## β-ZrF4(100) with one ZrF4 adunit, ligand transfer F* + HBr → Br* + HF, which hands Br to the added Zr atom (originally bonded to 6 F), surface unit cell of 1.54 nm²
r2SCAN+rVV10 results
r(Br-Zr) at the TS, bond formed: 2.83 Å
r(H-F) at the TS, bond formed: 1.31 Å
H-Br separation at the saddle point (bond broken in the reaction): 1.58 Å
F-Zr separation at the saddle point (bond broken in the reaction): 2.05 Å
lower bound on the imaginary frequency of the transition state: 367 cm⁻¹